DFT results

rhombohedral In₂Al₃P₄Sb in R3m | DFT-LDA | volume: 24 Å³ per atom
monoclinic CdSbP in C2, uniaxial strain ε = +1% along [100] | MACE-MPA-0 (machine-learned potential) | lowest optical phonon at the zone centre (negative if imaginary): 36.83 cm⁻¹